DFT results

formula  case  theory  ²⁷Al C<sub>Q</sub> [MHz]  N↑ − N↓ in the atom's Voronoi cell [electrons]
AlN  pair made of substitutional gallium on the aluminum site and a nitrogen interstitial, charge +2, spin 1/2, about C1 symmetry, nucleus: Al with 4 N at 1.83 to 1.95 Å, 2.79 Å from the atom with the most spin  r2SCAN on HSE06 geometries  17.2  0.034